Simulation summary

Q: What does rev-vdW-DF2 give for Al(CH3)3 adsorbed on Al-terminated θ-CuAl2(001) precovered with 15.7 Al per nm² (1.46 nm² cell) (remark: the surface itself rearranges; an adsorbed state may be short-lived)?
A: The shortest aluminum-aluminum bond from adsorbate to surface is 2.67 Å, the shortest interfacial C–Al bond, adsorbate C to surface Al is 2.11 Å and the d_max(Al-C) within the adsorbate is 2.26 Å.

Task: estimate the rev-vdW-DF2 result for AlHBr2 on Al-terminated γ-TiAl(110).
Answer: shortest aluminum-aluminum bond from adsorbate to surface 2.59 Å, shortest interfacial Al–Ti bond, adsorbate Al to surface Ti 2.68 Å, shortest interfacial Br–Al bond, adsorbate Br to surface Al 2.70 Å, shortest interfacial H–Al bond, adsorbate H to surface Al 1.75 Å, d_max(Al-Br) within the adsorbate 2.45 Å and adsorbate Al–H bond length 1.77 Å

Task: estimate the rev-vdW-DF2 result for Al(N(CH3)2)2* on Al/Sc-terminated Al3Sc(111).
Answer: shortest aluminum-aluminum bond from adsorbate to surface 2.72 Å, shortest interfacial Al–Sc bond, adsorbate Al to surface Sc 2.88 Å, shortest interfacial N–Sc bond, adsorbate N to surface Sc 2.38 Å, d_max(Al-N) within the adsorbate 1.90 Å and d_max(C-N) within the adsorbate 1.48 Å

Q: What does rev-vdW-DF2 give for AlI2* on RuAl(100) (Al-terminated) with 20.5 O per nm² pre-adsorbed (surface cell area 1.07 nm²) (remark: the surface itself rearranges; the layer rearranges into a lower form than its reference; may include a further rebuilding of the surface)?
A: The shortest aluminum-aluminum bond from adsorbate to surface is 2.64 Å, the shortest interfacial I–Al bond, adsorbate I to surface Al is 2.57 Å and the d_max(Al-I) within the adsorbate is 2.85 Å.

Q: What does rev-vdW-DF2 give for Al(CH3O)(CH3)2* on Al-terminated Al3Ta(110)?
A: The shortest aluminum-aluminum bond from adsorbate to surface is 2.71 Å, the shortest interfacial Al–Ta bond, adsorbate Al to surface Ta is 2.79 Å, the shortest interfacial C–Al bond, adsorbate C to surface Al is 2.17 Å, the shortest interfacial O–Al bond, adsorbate O to surface Al is 1.90 Å, the d_max(Al-C) within the adsorbate is 2.30 Å and the adsorbate Al–O bond length is 1.88 Å.